{"formula": "product complex of the gas-phase ligand exchange W((CH3)3CN)2(N(CH3)2)2 + AlH3 → WH((CH3)3CN)2(N(CH3)2) + AlH2(N(CH3)2)", "case": "singlet state", "xc": "ωB97X-D3(BJ)", "W-N internuclear distance for the bond broken in going from reactants to products [angstrom]": 2.25, "W–N Mayer BO (bond cleaved in the reaction)": 0.51, "Al-H internuclear distance for the bond broken in going from reactants to products [angstrom]": 4.07, "Al–H Mayer BO (bond cleaved in the reaction)": 0.00, "r_W–H (bond formed during the reaction) [angstrom]": 1.73, "bond order (Mayer) of the W–H bond formed on going from reactants to products": 0.94}